First-principles data

At the r²SCAN ΔSCF on r²SCAN+rVV10 geometries level, a C atom (in C2H6N; bonded to 3 H and N; one of 2 alike) of the adsorbed product of the step HfCp(NMe2)3 → Hf(C5H5)(NMe2)2* + NMe2* on bare monoclinic HfO2(-111) (coverage 0.76 per nm²) (remark: its lab check passed, but had no case like this; the product may have lower forms) shows a binding energy E_b of the carbon 1s level with respect to the vacuum level of the surface without adsorbates (calibrated to one measured line) of 289.95 eV. At the ωB97X-D3(BJ) level, gaseous Ir(PH3) (name: (phosphine)iridium) shows a net Hirshfeld charge on the Ir atom of -0.16 e, a sum of Hirshfeld atomic charges over the phosphine ligand of 0.16 e, a Hirshfeld spin on Ir of 1.01 and a spin population on the PH3 fragment from Hirshfeld analysis of -0.01. According to ωB97M-V/SMD//B3LYP-D4, NH2O⁻-induced splitting of Si(OSiH3)2(OH)-OSiH3 (SiO2 model cluster) at its Si–O bond under aqueous conditions (with 3 extra explicit water molecules and 1 M etchant, via an associative route) (remark: this method missed its lab check) has a ΔG(separated reactants → reactant complex) at 25 °C of -28.1 kJ/mol, a ΔG(separated reactants → TS1) for Si-O formation with 2 H transfers at 25 °C of 33.9 kJ/mol, a ΔG for forming the first intermediate, an adduct, from the separate reactants at 25 °C of -11.3 kJ/mol, a ΔG of TS2 vs. separated reactants (Si–O formation, 25 °C) of 34.6 kJ/mol, a free energy of intermediate 2 (an adduct) with respect to the isolated reactants at 25 °C of 20.9 kJ/mol and a G(TS3, Si-O breaking + H transfer) − G(separated reactants) at 25 °C of 28.4 kJ/mol. At the HSE06 ΔSCF on r²SCAN+rVV10 geometries level, a C atom (bonded to H, 2 C and Hf; one of 5 alike) of intact adsorbed HfCp(NMe2)3 on bare, unpassivated (-111) surface of the monoclinic polymorph of ZrO2 (surface coverage 0.75 nm⁻²) (remark: not checked against measurements) shows a C 1s ΔBE relative to C bound to H, 2 C and Hf in gaseous CpHf[N(CH3)2]3 of -0.47 eV. At the scalar-relativistic r²SCAN level, an isolated pair of neutral Ga and Hf atoms (lowest electronic state found, spin-unrestricted) shows an expectation value of the total spin-squared operator S² at r = 2.4 Å of 3.80. At the PBEsol + defect scattering theory level, a Cl interstitial defect in Mo3Al [Pm-3n] (remark: not checked against measurements) shows a Δρ_0/c in the dilute limit of 44.9 μΩ cm per at.%. According to RPBE//rev-vdW-DF2, MoI* dissociation to Mo* and I* on Mo(110) at a preadsorbed Si coverage of 14.3 nm⁻² (surface cell area 1.12 nm²) (remark: this method puts whole depositions too far uphill; the surface itself rearranges; an adsorbed state may be short-lived) has a reaction energy with each species adsorbed separately of 0.37 eV. According to transition-state theory with Eckart tunneling on ωB97M-V//ωB97X-D3(BJ), the vapor-phase ligand metathesis of Pt(CH2CHCH2)2 with AlCl3 giving Pt(CH2CHCH2)Cl and Al(CH2CHCH2)Cl2 (remark: not checked against measurements; in ωB97M-V at 300 °C it's limited by the products' separation, so only an upper bound; overstated, as the saddle lies below the reactants) has a log10(k_∞/cm³ molecule⁻¹ s⁻¹) at 100 °C of -23.7, a log10(k_∞/cm³ molecule⁻¹ s⁻¹) at 200 °C of -20.3, a log10(k_∞/cm³ molecule⁻¹ s⁻¹) at 300 °C of -18.1 and a log10(k_∞/cm³ molecule⁻¹ s⁻¹) at 400 °C of -16.5. At the r2SCAN level, an added Li atom in a-TiO2 (in charge state +1, E_F = (E_VBM + E_CBM)/2, averaged over the most favourable site per cell) (remark: not checked against measurements; a learned potential made the glass) shows a solution energy relative to bulk Li of -3.79 eV and an E_sol (ref. free Li atom) of -5.37 eV. At the r²SCAN+rVV10 level, an R-type H-MoTe2 homobilayer undergoing interlayer translation from AbA BcB to AbA CaC registry (4 GPa pressure applied perpendicular to the layers, first letter is the lowest site, anion sites in capitals) (remark: not checked against measurements) shows a shear-type domain boundary energy (Frenkel-Kontorova) of 1.392 eV/nm, a tensile domain wall energy (Frenkel-Kontorova model) of 2.241 eV/nm and a tensile domain wall width (Frenkel-Kontorova model) of 3.49 nm. According to HSE06-D3(BJ)//r²SCAN+rVV10, a neutral P atom on As's site in clean GaAs(111)A-2×2 (1.66 nm² cell) (remark: r2SCAN+rVV10 missed its lab check) has a segregation energy from the sixth atomic layer to the second atomic layer (a fourfold site) (negative if favourable) of 0.11 eV, a segregation energy from the sixth atomic layer to the second atomic layer (a threefold site) (negative if favourable) of 0.19 eV and a segregation energy from the sixth to the fourth atomic layer, negative if favourable of 0.04 eV. At the r²SCAN+rVV10 level, a complex of added H and an O dangling bond (two Hf nearest neighbors) in the vicinity of the a-HfO2/single-layer WSe2 interface (1.1 Å from interface 1 on the amorphous HfO2 side) (remark: one site in one model; shallow levels aren't counted; a lower structure may be missing) shows a stable net charge for a Fermi energy anywhere between the band edges of the WSe2 monolayer of 0.00 e. According to PBEsol + Boltzmann transport with a constant mean free path, Nb7P4 [C2/m] (r2SCAN-relaxed structure, b < c < a) (remark: not checked against measurements) has an orbital MR (B ⊥ I, Bλ = 100 T nm, three-axis average) of 5.6 %, an orbital MR (B ⊥ I, Bλ = 1000 T nm, three-axis average) of 96 %, a three-axis-averaged longitudinal orbital magnetoresistance at Bλ = 100 T·nm of 3.4 % and a three-axis-averaged longitudinal orbital magnetoresistance at Bλ = 1000 T·nm of 46 %. According to RPBE-D3//r²SCAN+rVV10, HfCp2Cl2 adsorbed on β-Si3N4(0001) with 6.0 F and 6.0 NH per nm² (undissociated, 0.67 molecules/nm²) (remark: not checked against measurements) has an electronic adsorption energy ΔE_ads, exothermic negative of -0.66 eV. At the r2SCAN level, an added magnesium atom in amorphous SiO2 of normal density made by bond switching (averaged over the lowest-energy site in each cell) (remark: not checked against measurements; the glass is a bond-switching model) shows a (2+/0) transition level above the valence band of 3.52 eV. According to LDA on r²SCAN+rVV10 geometries, Y in place of Al paired with O in place of N at the 180° domain wall on (10-10) in wurtzite AlN (the zigzag inversion boundary IDB*, charge +1, defect at (0.333, 0.667, 0) and (-0.333, 0.333, 0) of the non-polar parent's cell, one defect per 93 Å² of wall, wall moving held flat) (remark: not checked against measurements) has an energy barrier for moving the defect-free domain wall over the same wall area of 2.976 eV.